Calculated properties

Ge(100)-2×1 surface saturated with H–Ge–Ge–OH dimers, all oriented the same way within a row, Xe atom (no bond to the surface) of reacted XeF2 (split into Xe (with no bond to the surface) and 2 × F (on Ge)), coverage 0.78 per nm² | HSE06 ΔSCF on r²SCAN+rVV10 geometries (remark: not checked against measurements; other products may be lower) | core-level Xe 3d5/2 binding-energy shift (relative to Xe bonded to 2 F in gaseous XeF2): -4.74 eV
amorphous oxide with a metal composition of In:Ga:Zn = 3:2:1, 12 Zn atoms, defect-free, quenched sample 4 | HSE06 on r²SCAN geometries (remark: such values missed their lab check; a learned potential made the glass) | mean size of the quadrupole coupling C_Q of ⁶⁷Zn (over all): 21.0 MHz | mean size of the quadrupole coupling C_Q of ⁶⁷Zn (over the 7 bonded to 4 O): 25.2 MHz | mean size of the quadrupole coupling C_Q of ⁶⁷Zn (over the 5 bonded to 5 O): 15.1 MHz
bare Ru(0001) surface, band of the Ru-C stretch of CH bonded to two C and Ru (mixed with the skeletal bend at CH bonded to two C and Ru; the lower in wavenumber of 2 such; 2 modes per cell) at the reacting site after the step RuCp2 → Ru(C5H5)* + C5H5*, 1.0 nm² cell | r²SCAN+rVV10 (remark: the product may have lower forms) | mean length of the stretching bonds: 2.272 Å | Cartesian force constant between the bond's two atoms (along the bond): 3.6 eV/Å² | share of the named motion in the band: 66 %
As-site-doped AlAs (F-43m) with 3.4×10²⁰ S atoms per cm³ (1.56% of that sublattice), periodic array of neutral dopants, at the undoped r2SCAN lattice, no spin-orbit coupling | r2SCAN (remark: the same calculation in HSE06 missed its lab check) | calculated change in the band gap (undoped host with as many electrons in jellium): -0.005 eV | optical effective mass (undoped host with as many electrons in jellium): 0.376 m_e | unscreened plasma energy (undoped host with as many electrons in jellium): 1.12 eV